Calculated properties

- hydrogen interstitial close to the amorphous Al2O3/amorphous Si3N4 interface, 0.5 Å deep in the amorphous Al2O3 measured from interface #2, number of bonds: 1 to O for charge +1 e, 2 to Al for charge -1 e: TASK (remark: one site in one model; its depth differs with its charge; the same calculation in HSE06 missed its lab check) defect level (+1/-1) above EV of a-Si3N4 1.15 eV
- O interstitial near the SiO2/Si3N4 interface, amorphous SiO2 layer, 0.5 Å away from interface 2, bonded to 2 silicon atom(s) when the charge is +2 and 2 when it is -2: TASK (remark: one site in one model; one charge is only metastable; includes a wider rearrangement of the stack; the defect moves or rebonds away from this site; not converged with the cell's size; the same calculation in HSE06 missed its lab check) defect level (+2/+1) above EV of a-Si3N4 -0.23 eV